First-principles data

Q: What does r²SCAN give for Pb2ZnTe3 [I4/mmm] (under 0.5 GPa pressure) (remark: doubtful)?
A: The density of states within about 0.2 eV of the Fermi energy is 0.061 states/eV per atom.

Q: What does PBEsol give for GaAs [P63/mmc]?
A: The density of states within about 0.2 eV of the Fermi energy is 0.421 states/eV per atom, the mean Fermi speed is 8.629 10⁵ m/s and the total energy per atom referenced to the zinc-blende (B3) structure is 279.9 meV per atom.

Q: What does r²SCAN give for Ti2TaMo3 [Cmmm] (under biaxial strain of +2% in the (001) plane)?
A: The density of states within about 0.2 eV of the Fermi energy is 0.937 states/eV per atom.

Task: estimate the PBEsol result for NiSnSb2 [R3m].
Answer: density of states within about 0.2 eV of the Fermi energy 0.627 states/eV per atom and mean Fermi speed 5.657 10⁵ m/s

Q: What does LAK give for AuZn2 [I4/mmm] (+1.5% axial strain in the [110] direction)?
A: The density of states within about 0.2 eV of the Fermi energy is 0.244 states/eV per atom and the mean Fermi speed is 12.68 10⁵ m/s.

Q: What does PBEsol give for AlSb (aluminum antimonide) [P4/mmm] (lattice parameters set to GaSb values)?
A: The density of states within about 0.2 eV of the Fermi energy is 0.495 states/eV per atom.

Q: What does PBE give for MnFe3Co2Ni2 [Fmmm] (-1% biaxial strain in the (001) plane)?
A: The density of states within about 0.2 eV of the Fermi energy is 1.005 states/eV per atom, the degree of spin polarisation around EF is -68.84 %, the maximum atom-resolved spin moment is 3.111 Bohr magnetons, the ΔE vs. the undeformed cell is 2.591 meV per atom and the mean biaxial stress (tension positive) is -3.170 GPa.

Task: estimate the PBE result for gamma-TiCu (under 3 GPa pressure).
Answer: density of states within about 0.2 eV of the Fermi energy 0.609 states/eV per atom and mean Fermi speed 3.876 10⁵ m/s

Q: What does rSCAN give for TaNbSe5 [Pm]?
A: The density of states within about 0.2 eV of the Fermi energy is 0.590 states/eV per atom.

Q: What does r²SCAN give for CoPdNiSi6 [Imm2] (-1.6% axial strain in the [010] direction)?
A: The density of states within about 0.2 eV of the Fermi energy is 0.139 states/eV per atom, the ΔE vs. the undeformed cell is 1.272 meV per atom and the σ_uniaxial (tensile > 0) is -1.713 GPa.

Q: What does WC+SOC give for antifluorite magnesium plumbide (uniaxial [001] strain of +3%, laterally clamped)?
A: The density of states within about 0.2 eV of the Fermi energy is 0.153 states/eV per atom and the mean Fermi speed is 5.186 10⁵ m/s.

Task: estimate the PBE result for TiVS4 [P-3m1].
Answer: density of states within about 0.2 eV of the Fermi energy 0.361 states/eV per atom, degree of spin polarisation around EF 8.21 % and maximum atom-resolved spin moment 0.916 Bohr magnetons

Q: What does PBEsol give for ScVC2 [R-3m] (under biaxial strain of +0.75% in the (0001) plane)?
A: The density of states within about 0.2 eV of the Fermi energy is 0.225 states/eV per atom and the mean Fermi speed is 3.934 10⁵ m/s.

Q: What does LDA give for TiSnNbS6 [P3m1] (+1% axial strain in the [11-20] direction)?
A: The density of states within about 0.2 eV of the Fermi energy is 0.310 states/eV per atom.

Task: estimate the PBEsol result for LaIr3Si2 [P6/mmm] (under 2.5 GPa pressure).
Answer: density of states within about 0.2 eV of the Fermi energy 0.248 states/eV per atom

Q: What does SCAN give for TiMoVN3 [Imm2] (under 3 GPa pressure)?
A: The density of states within about 0.2 eV of the Fermi energy is 0.604 states/eV per atom.

Task: estimate the PBE result for Sb2S2Te [I4/mmm] (under 6 GPa pressure) (remark: doubtful).
Answer: density of states within about 0.2 eV of the Fermi energy 0.111 states/eV per atom

Task: estimate the RPBE+D3 result for Ag2I3 [R-3c] (at 3 GPa).
Answer: density of states within about 0.2 eV of the Fermi energy 0.966 states/eV per atom

Task: estimate the RPBE result for GaSb (gallium antimonide) [I-4m2] (uniaxial [110] strain of -2.25%, laterally clamped).
Answer: density of states within about 0.2 eV of the Fermi energy 0.421 states/eV per atom, mean Fermi speed 11.36 10⁵ m/s and σ_uniaxial (tensile > 0) -2.251 GPa

Q: What does PBEsol give for ZrWC2 [P-6m2]?
A: The density of states within about 0.2 eV of the Fermi energy is 0.642 states/eV per atom, the mean Fermi speed is 3.103 10⁵ m/s, the GH is 134.3 GPa, the VRH-averaged elastic modulus E is 347.5 GPa, the elastic stiffness constant C11 is 483.7 GPa and the elastic stiffness constant C12 is 164.2 GPa.

Task: estimate the PBE result for L10 MnGa [P4/mmm].
Answer: density of states within about 0.2 eV of the Fermi energy 0.471 states/eV per atom, mean Fermi speed 5.241 10⁵ m/s, degree of spin polarisation around EF -27.84 % and maximum atom-resolved spin moment 2.467 Bohr magnetons

Task: estimate the revTPSS result for Hf2NiCu [Amm2] (under biaxial strain of +1.6% in the (010) plane) (remark: doubtful: the average over energy may be far from the value at the Fermi level itself, and can even change the other way).
Answer: density of states within about 0.2 eV of the Fermi energy 0.988 states/eV per atom

Task: estimate the LDA result for B2 AlRu [Pm-3m] (-3% uniaxial strain along [111], other dimensions held).
Answer: density of states within about 0.2 eV of the Fermi energy 0.719 states/eV per atom, mean Fermi speed 6.001 10⁵ m/s, ΔE vs. the undeformed cell 16.08 meV per atom and σ_uniaxial (tensile > 0) -14.36 GPa

Q: What does PBEsol give for Co2Pd2Mn [R3m] (under biaxial strain of -1.2% in the (0001) plane) (remark: doubtful)?
A: The density of states within about 0.2 eV of the Fermi energy is 1.187 states/eV per atom, the maximum atom-resolved spin moment is 3.209 Bohr magnetons and the ΔE vs. the undeformed cell is 4.303 meV per atom.